Computed values

PET-MAD-S 1.6 (machine-learned potential) gives SnSi5Ge6 (C2) (remark: without LO-TO splitting) a top zone-centre optical mode of 401 cm⁻¹.
rev-vdW-DF2 gives MoWS4 (P-6m2) (remark: without LO-TO splitting) a top zone-centre optical mode of 465 cm⁻¹.
DFT-PBEsol predicts that β-Sn3N4 (P63/m) (remark: without LO-TO splitting) has a top zone-centre optical mode of 761 cm⁻¹.
PET-OMat-S (machine-learned potential) predicts that CsCl-type AlRu (pressure: 4 GPa) (remark: without LO-TO splitting) has a top zone-centre optical mode of 318 cm⁻¹.